ordered Mg0.25Zn0.75Se [P-43m, no. 215], B_Se, ordered phase of the alloy by r²SCAN (remark: the spin is unsure) → unpaired electrons (charge +5) 0.0, unpaired electrons (charge +3) 0.0, unpaired electrons (charge 0) 1, unpaired electrons (charge -2) 1
zinc-blende ZnS [F-43m], interstitial C by r²SCAN (remark: the spin is unsure; a lower state may be missing) → unpaired electrons (charge +3) 1, unpaired electrons (charge +2) 0.0, unpaired electrons (charge +1) 1, unpaired electrons (charge -1) 1, unpaired electrons (charge -2) 0.0, local moment on the C atom (charge +3, in its PAW sphere) 0.38 μB